Computed values

- β-Si3N4(0001) with surface group densities of 6.0 nm⁻² for NH2 and 6.0 nm⁻² for NH, etch step (*N)2(*NH)SiCl + H2O(g) → (*N)2(*NH)Si(OH) + HCl(g) (H2O replacing Cl), 1.50 nm² supercell: HSE06-D3(BJ)//r2SCAN+rVV10 with a ωB97M-V cluster correction (remark: r2SCAN+rVV10 missed its lab check on barriers; the saddle may be that of another motion) forward barrier from the adsorbed state 1.76 eV, relative TS energy (separated reactants = 0) 1.36 eV, reverse barrier height measured from the adsorbed product state 1.46 eV
- H interstitial near the amorphous SiO2/monolayer MoS2 interface, 0.4 Å from interface 2 on the monolayer MoS2 side, q = +1: bonded to 1 O, q = -1: bonded to 1 S: HSE06+D3(BJ) (remark: one site in one model; includes a wider rearrangement of the stack; this method missed its lab check) U_eff = E(q+1) + E(q−1) − 2E(q) at q = 0 -0.08 eV
- CHCCHCCO adsorbed on the Rh(100) surface: detailed balance with unit sticking on RPBE//rev-vdW-DF2 (remark: the same calculation in rev-vdW-DF2 missed its lab check on binding energies) desorption rate constant at 200 °C, log10(k/s⁻¹) -25.0, desorption rate constant at 300 °C, log10(k/s⁻¹) -17.1, desorption rate constant at 400 °C, log10(k/s⁻¹) -11.6
- conversion of adsorbed CH3OH to adsorbed CH2OH plus adsorbed hydrogen on Ru(10-15) covered beforehand by 0.6 p-cymene per nm², 1.69 nm² cell, cymene: p-cymene: RPBE//rev-vdW-DF2 (remark: the search may have missed a lower arrangement of the layer; the clean surface's cell may differ in width) TS energy shift, covered minus clean surface, gas-referenced 0.16 eV
- initially clean GaAs(110) after adsorption of 4.4 F atoms per nm², reaction HF(g) → F(surface) + 1/2 H2(g), surface unit cell of 1.35 nm²: r2SCAN+rVV10 (remark: this method missed its lab check on metals; a rebuilt layer, which a real surface needn't reach) ΔEr averaged over coverage from 0 to this value -0.72 eV
- a-In-Ga-O (cation ratio In:Ga = 2:1), O atom (neighbours In at 2.11 Å (which has 5 O), In at 2.12 Å (6 O), In at 2.29 Å (5 O), In at 2.57 Å (6 O); 2.57 Å from the defect) at an O vacancy (charge 0; the missing O was bonded to 3 In; nearest metals In at 1.6 Å, In at 1.9 Å, In at 2.3 Å, In at 3.3 Å and In at 3.5 Å): r2SCAN ΔSCF (remark: not checked against measurements; a learned potential made the glass) EB(O 1s) − ⟨EB(O 1s, defect-free film)⟩ 0.03 eV
- gaseous BuPO3H2, name: butylphosphonic acid: G0W0@ωB97X-D3(BJ)//ωB97X-D3(BJ) (remark: not checked against measurements) ionisation energy of occupied level 17, counted from the highest, degenerate levels grouped 20.4 eV, ionisation energy of occupied level 18, counted from the highest, degenerate levels grouped 21.9 eV, ionisation energy of occupied level 19, counted from the highest, degenerate levels grouped 24.1 eV, ionisation energy of occupied level 20, counted from the highest, degenerate levels grouped 25.7 eV, ionisation energy of occupied level 21, counted from the highest, degenerate levels grouped 29.9 eV, ionisation energy of occupied level 22, counted from the highest, degenerate levels grouped 32.4 eV
- gaseous WClBr4, name: tetrabromochlorotungsten: binary-encounter-Bethe (BEB) theory on Hartree-Fock orbitals with an ωB97M-V threshold (remark: not checked against measurements; its ionization threshold is unsure) σ_ion (total, electron impact, 10 eV) 0.122 Å², σ_ion (total, electron impact, 12 eV) 0.785 Å², σ_ion (total, electron impact, 15 eV) 3.58 Å²
- rutile O2Sn in P42/mnm, no. 136, rhenium on the tin site, net spin moment: 2 μB for charge +1, 3 μB for charge 0: r2SCAN (remark: one charge would lose its carrier to a band; such values missed their lab check) emission bandwidth at 0 K for hole capture by a center of charge 0 0.52 eV
- (0001)-oriented α-Al2O3 with its surface hydroxylated to 15.3 bridging OH per nm², surface O atom (bonded to 2 Al, and to Al of the adsorbate; accepting an H bond from O; level with the adsorbate-free surface's top heavy atom) beside the adsorbed product of the step O-AlMe2* + O → O-AlMe(CH2)* + OH (earlier: AlMe3 monomer binds at O-H and loses Me as CH4), adsorbate coverage of 0.73 per nm²: HSE06 ΔSCF on r2SCAN+rVV10 geometries (remark: its lab check passed, but had no case like this; the product may have lower forms) EB(O 1s) (adsorbate-free surface E_vac = 0, calibrated to one experimental line) 534.02 eV, O 1s CLS relative to the substrate component -0.13 eV
- Mn on the Sc site at the Σ11 (113)[1-10] symmetric tilt GB in L1_2 Al3Sc, solute coverage 0.9 atoms/nm²: r2SCAN (remark: not checked against measurements) minimum E_seg with respect to an equivalent bulk Al3Sc site (negative if bound) -0.65 eV
- MgO (magnesium oxide), Li–N defect pair (Li_Mg–N_O), charge 0, spin 1, about C2v symmetry, nucleus: Mg with 5 O at 2.03 to 2.12 Å and 1 N at 2.19 Å, 2.19 Å from the atom with the most spin, mean of 4 alike: r2SCAN on HSE06 geometries (remark: the isotropic part lacks core polarization) ²⁵Mg Fermi contact term a_iso 1.81 MHz, anisotropic ²⁵Mg hyperfine coupling constant b (A∥ = a + 2b) -0.47 MHz
- SiH4* + F* → SiH3* + HF* at the Si-terminated (10-12) facet of NbSi2 with 16.3 F per nm² already preadsorbed, 1.53 nm² surface supercell: RPBE//rev-vdW-DF2 (remark: the surface itself rearranges; the layer rearranges into a higher form than its reference, and a lower one may exist; the layer has a lower arrangement that the search missed; may include a further rebuilding of the surface; only an estimate, as no saddle converged) ETS − E(separately adsorbed products) 1.15 eV
- pristine Al(111), F atom (bonded to C; one of 6 alike) of intact adsorbed hexafluoroacetylacetone (enol), adsorbate coverage of 0.91 per nm²: r2SCAN+rVV10 F-C bond distance 1.34 Å, z coordinate relative to the highest non-hydrogen atom of the slab without adsorbate 4.8 Å
- Ni(111) with an adatom, reaction Ni(CO)* → Ni(CO)(g) at the added Ni atom (originally bonded to 3 Ni), 1.30 nm² cell: RPBE//r2SCAN+rVV10 (remark: not checked against measurements) E_des of the etch product 1.94 eV
- the gas-phase abstraction Pt(acac)2 + O → Pt(CH3C(O)CHC(CH2)O)(acac) + OH, acac: acetylacetonate: ωB97X-D3(BJ) Hirshfeld stockholder charge on the first product's platinum atom 0.34 e, length of the newly formed O–H bond in the second product 0.98 Å, Mayer bond order between the newly bonded O and H atoms in the second product 0.99, charge on the oxygen centre in the second product by Hirshfeld partitioning -0.17 e
- zinc-blende GeSi, P–F defect pair (P_Ge–F_i), an ordered alloy, charge 0, C3v symmetry, local vibrational mode: the 4th highest of 5, 2-fold degenerate, in a phonon gap: r2SCAN KE(defect F)/KE(mode) 0.71, normalised kinetic energy distribution (KED) weight of the Ge atom contributing more to the mode out of 2 nearby 0.04, mode kinetic energy fraction on the smaller contributor of 2 nearby Ge atoms 0.04
- Mo(110)/w-Al0.67Sc0.33N(0001)/Mo(110) capacitor in short circuit, 8 cation planes thick, ordered alloy with zigzag chains of the rarer cation, bcc Mo strained to fit the film, single domain, with Si in place of all the outermost cations at its top interface, polarized toward the top interface: TASK on r2SCAN+rVV10 geometries (remark: the same calculation in HSE06 missed its lab check) conduction-band offset from the electrode Fermi level (P away from the interface) 1.36 eV, conduction-band offset from the electrode Fermi level (P toward the interface) 2.50 eV, hole injection barrier at the electrode from which the polarization points away 2.66 eV, Schottky barrier for holes ΦBp (P toward the contact) 1.52 eV
- cubic O3Y2, F–Hf defect pair (F_O–Hf_Y), charge -2, spin 1, on the Y site with 6 O at a mean 2.28 Å, about C1 symmetry, nucleus: Y with 5 O at 2.23 to 2.38 Å, with the most spin: r2SCAN on HSE06 geometries spin-up minus spin-down electron count in the atom's Voronoi cell 0.223 electrons
- monoclinic HfO2, Ba–F defect pair (Ba_Hf–F_O), charge-state-specific ground-state geometry: HSE06 (remark: its two charges lie on unlike sites or axes; a charge isn't stable at this strain; not checked against measurements) thermodynamic transition level ε(-1/-3) relative to the valence band maximum under +2% biaxial strain in the (001) plane 5.637 eV
- a-Ga-Zn-O (cation ratio Ga:Zn = 1:1), O vacancy holding one H (charge 0; as H on metal; the missing O was bonded to 3 Ga; nearest metals Ga at 1.9 Å, Ga at 2.0 Å, Ga at 2.4 Å, Zn at 2.9 Å and Zn at 3.4 Å): HSE06 on r2SCAN geometries (remark: not checked against measurements; a learned potential made the glass; it may ionize in a larger cell; this form is never the stable one in HSE06) In, Ga and H hyperfine-induced ESR width (SD of the full spectrum about its centre) 152.8 mT, root-mean-square width of the entire electron spin resonance spectrum arising from indium, gallium and hydrogen hyperfine interactions (neglecting the nucleus that broadens it most) 59.2 mT, participation ratio (PR) of the spin density as a fraction of a roughly 160-atom cell 0.028
- an interstitial N2 molecule in amorphous InGaZnO4 of low density (5.24 g/cm³), mean over sites beside voids: DD-PBE0 (remark: a learned potential made the glass; not checked against measurements; a lower hop is often missed; one hop doesn't show how mobile it is; the sites that gave a value needn't be typical) E_mig of the lowest-barrier single jump of N2 at q = 0 1.83 eV
- wurtzite BeO, interstitial Sb atom (Sb_i), in the energetically most favorable arrangement on its migration route: HSE06 (remark: a rival form or path lies close; not checked against measurements) lowest principal value of the force dipole tensor at defect charge q = -1, Fermi level at the top of the valence band (positive when it dilates the crystal) 38.2 eV, median eigenvalue of Pij for q = -1 and EF = Ev (positive = lattice expansion) 48.0 eV, maximum principal elastic dipole, charge -1, EF − E_VBM = 0 (positive for expansion) 67.6 eV
- reaction PtF6* → PtF5* + F* on Si-terminated PtSi(011) (axes b < a < c) precovered with 5.1 F per nm², 1.58 nm² surface supercell: optB88-vdW//rev-vdW-DF2 (remark: the same calculation in rev-vdW-DF2 missed its lab check on clean surfaces' barriers; the barrier may be too high, as the path starts above the reactants' lowest state; the surface itself rearranges; the layer rearranges into a higher form than its reference, and a lower one may exist; a lower path, on which other bonds change too, may exist; any barrier to entering the layer is left out; further bonds break past the saddle) transition-state energy relative to the gas-phase reactant -3.97 eV